{"formula": "NiPtSi2", "sg": "No. 6", "case": "+3% shear strain between [100] and [010]", "xc": "DFT (PBEsol)", "density of states N(E) averaged over approximately E_F ± 0.4 eV [states/eV per atom]": 0.237, "strain-induced change in total energy [meV per atom]": 3.859, "stress in shear [GPa]": 3.204}
{"formula": "SnGePb14", "sg": "P-4m2", "xc": "TPSS", "remark": "doubtful", "density of states N(E) averaged over approximately E_F ± 0.4 eV [states/eV per atom]": 0.358}
{"formula": "Mo3Nb", "sg": "No. 12", "case": "R-3m order", "xc": "DFT (PBEsol)", "density of states N(E) averaged over approximately E_F ± 0.4 eV [states/eV per atom]": 0.528, "relative energy E_rel (reference: P2/m ordering) [meV per atom]": -0.827}
{"formula": "rocksalt mercuric telluride", "sg": "No. 225", "case": "started as rocksalt", "xc": "optB88-vdW", "density of states N(E) averaged over approximately E_F ± 0.4 eV [states/eV per atom]": 0.529}
{"formula": "O12Re3W", "sg": "No. 25", "case": "+1.6% uniaxial strain along [100], other dimensions held", "xc": "r2SCAN meta-GGA", "remark": "doubtful", "density of states N(E) averaged over approximately E_F ± 0.4 eV [states/eV per atom]": 0.311}
{"formula": "Sn4PtTe10", "sg": "P-3m1", "case": "at 4 GPa", "xc": "DFT-LDA", "density of states N(E) averaged over approximately E_F ± 0.4 eV [states/eV per atom]": 0.518}
{"formula": "ZrNb5N6", "sg": "R32", "xc": "DFT-LDA", "remark": "doubtful: the average over energy may be far from the value at the Fermi level itself, and can even change the other way", "density of states N(E) averaged over approximately E_F ± 0.4 eV [states/eV per atom]": 0.289}
{"formula": "SiC", "sg": "Pmm2", "case": "+4.5% biaxial strain in the (100) plane, other dimensions held", "xc": "DFT (PBEsol)", "density of states N(E) averaged over approximately E_F ± 0.4 eV [states/eV per atom]": 0.153, "strain-induced change in total energy [meV per atom]": 55.93, "average in-plane stress (tensile positive) [GPa]": 16.94}